At the PBEsol level, P substituting for S in CsAu3S2 (space group P-3m1) (1 in 12) shows a substitutional energy of 1.44 eV.